{"compound": "Pb(001) surface", "space_group": "#225", "system": "thickness t = 12.3 Å", "measured": "Pb (Fm-3m): mean surface energy = 0.62 J/m² (high temperature, printed temperature unit doubtful)", "method": "PW91", "remark": "doubtful: it includes the strain energy of another functional's geometry", "E_surf [J m⁻²]": 0.31}
{"compound": "Be3ZnO4(110) surface", "space_group": "#38", "system": "thickness t = 5.1 Å", "method": "DFT-PBEsol", "ionization potential [eV]": 6.42}
{"compound": "ordered W0.5Mo0.5Al5", "space_group": "#149", "system": "Zn_Al center (site 4 of 5), sublattice concentration 1/30", "method": "optB88-vdW", "remark": "doubtful: it includes the strain energy of another functional's geometry", "ΔE_sub [eV]": 0.54}
{"compound": "HfNbW2C3", "space_group": "#160", "system": "neutral v_Nb center, supercell size: 28 atoms", "method": "DFT-PBE", "density of states N(E) averaged over approximately EF ± 0.4 eV [states/eV per atom]": 0.364}
{"compound": "ordered Cs0.5Rb0.5O(100) surface", "space_group": "#44", "system": "thickness t = 6.3 Å", "method": "DFT-r2SCAN", "mean distance to the closest neighbouring atom [Å]": 2.183, "film thickness (nucleus to nucleus) [Å]": 4.327, "smallest interatomic separation [Å]": 1.499}
{"compound": "VW2Si6", "space_group": "#12", "method": "r2SCAN+SOC", "remark": "doubtful: it includes the strain energy of another functional's geometry", "formation energy [eV/atom]": -0.33}
{"compound": "Cd3ZnTe2Se2", "space_group": "Cmm2", "method": "DFT-PBEsol", "formation energy [eV/atom]": -0.41}
{"compound": "ZnAg3", "space_group": "P63/mmc", "system": "neutral Zn vacancy, 24-atom cell, Zn-rich", "method": "DFT-r2SCAN", "remark": "doubtful", "formation energy [eV]": 0.63}
{"compound": "NaLiI6O16", "space_group": "#81", "system": "neutral v_O center (site 4 of 4), relative to the pure elements, supercell of 24 atoms", "method": "DFT-PBEsol", "remark": "doubtful: it includes the strain energy of another functional's geometry", "formation energy [eV]": 1.99}
{"compound": "MgZn2O3", "space_group": "#119", "system": "Y_Mg center, biaxial ε∥ = -2.4% on (001), doping level 1/5", "method": "DFT-PBE", "remark": "doubtful: it includes the strain energy of another functional's geometry", "ΔE_sub [eV]": -0.73}
{"compound": "LaAgO2", "space_group": "#166", "method": "MACE-MPA-0 (machine-learned potential)", "volume per atom [Å³/atom]": 20.0}
{"compound": "ordered Ga0.75Al0.25P", "space_group": "#115", "system": "Si_P center (next to 4 Ga), sublattice concentration 1/16", "method": "PBE+D3(BJ)", "ΔE_sub [eV]": 1.84}
{"compound": "In2AlGaS6", "space_group": "#146", "method": "SCAN", "remark": "doubtful: it includes the strain energy of another functional's geometry", "mixing energy relative to InGaS3 and InAlS3 in the R3c structure [meV/atom]": 1.645}
{"compound": "inverse spinel CdIn2O4", "space_group": "#74", "system": "neutral O_i center, relative to the pure elements, supercell of 28 atoms", "method": "DFT-PBEsol", "formation energy [eV]": 1.58}
{"compound": "Sn2PtS3Se3", "space_group": "#8", "system": "nanosheet, 1L", "method": "DFT-r2SCAN", "remark": "doubtful", "electron affinity [eV]": 4.65}
{"compound": "Ta3Mo2C5", "space_group": "#12", "system": "Zr_Ta center (site 1 of 2), sublattice concentration 1/9", "method": "DFT-PBEsol", "cell parameter a [Å]": 10.37, "cell parameter along the b axis [Å]": 3.121, "cell parameter along the c axis [Å]": 7.703, "mean dopant–neighbour distance over the 6 closest atoms [Å]": 2.257, "lattice volume change on a per-atom basis [%]": 0.936}
{"compound": "CuAl2-type Ta2Ni", "space_group": "I4/mcm", "system": "Zn substituting for Ni, 1 in 8", "method": "DFT-PBEsol", "ΔE_sub [eV]": 1.01}
{"compound": "bcc Fe(001) surface", "space_group": "#229", "system": "thickness t = 21.2 Å", "method": "DFT-PBE", "density of states N(E) averaged over approximately EF ± 0.2 eV [states/eV per atom]": 1.087, "spin polarisation in the vicinity of the Fermi level [%]": 15.57, "maximum spin magnetic moment on a single atom [μB]": 2.938}
{"compound": "HfSnS2Se2", "space_group": "#8", "system": "nanosheet, 1L", "method": "SevenNet-0 (machine-learned potential)", "remark": "doubtful: it includes the strain energy of another functional's geometry", "formation energy [eV/atom]": -0.92}
{"compound": "W2MoSi6(100) surface", "space_group": "#12", "system": "thickness t = 3.9 Å", "method": "PET-OMat-S (machine-learned potential)", "E_surf [J m⁻²]": 2.15}
{"compound": "Co3Ni", "space_group": "P4/mmm", "method": "MEAM (force field)", "volume per atom [Å³/atom]": 11.0}
{"compound": "ordered Hf0.5Ti0.5O2(100) surface", "space_group": "#119", "system": "thickness t = 5.9 Å", "method": "PET-OMAD-S (machine-learned potential)", "E_surf [J m⁻²]": 0.87}
{"compound": "ordered Hf0.5Zr0.5O2(110) surface", "space_group": "#88", "system": "thickness t = 5.3 Å", "method": "DFT-PBE", "calculated lowest direct bandgap [eV]": 2.896}
{"compound": "PbSO3(010) surface", "space_group": "#11", "system": "thickness t = 10.6 Å", "method": "DFT-PBE", "calculated bandgap [eV]": 3.13}
{"compound": "ordered Si0.5Ge0.5O2(100) surface", "space_group": "#65", "system": "thickness t = 6.1 Å", "method": "DFT-PBE", "E_surf [J m⁻²]": 0.77}
{"compound": "Hf3ZrNb4N8", "space_group": "#187", "method": "DFT-PBEsol", "volume per atom [Å³/atom]": 10.9}
{"compound": "Hg2SeTe", "space_group": "P3m1", "system": "(11-20) surface, 6.6 Å film", "method": "DFT-PBEsol", "ionization potential [eV]": 5.27}
{"compound": "Sn2SeSTe2", "system": "nanosheet", "method": "DFT-PBEsol", "density of states N(E) averaged over approximately EF ± 0.4 eV [states/eV per atom]": 0.279}
{"compound": "ordered Hf0.25Ti0.75O2", "space_group": "#21", "method": "LAK", "remark": "doubtful: it includes the strain energy of another functional's geometry", "mixing energy relative to TiO2 and HfO2 in the I41/amd structure [meV/atom]": 13.63}
{"compound": "ZrSnGeSi3N8", "space_group": "#160", "method": "HSE06@PBE", "calculated bandgap [eV]": 2.21}
{"compound": "MoP", "space_group": "P-6m2", "system": "(11-20) surface, 4.8 Å film", "method": "MACE-MPA-0 (machine-learned potential)", "E_surf [J m⁻²]": 2.29}
{"compound": "TiNbRu2", "space_group": "#123", "method": "revPBE", "density of states N(E) averaged over approximately EF ± 0.2 eV [states/eV per atom]": 0.746, "mean carrier speed at the Fermi energy [10⁵ m/s]": 3.543}